CuNi2(PO4)2 (space group No. 2) | r2SCAN+U | bulk elastic modulus 106 GPa
ZrTa2C2 (space group No. 71) | r2SCAN meta-GGA | bulk elastic modulus 218 GPa